DFT results

Co₂PdNi₂ (I4/mmm)
functional: MACE-MPA-0 (machine-learned potential)
volume: 11.9 Å³/atom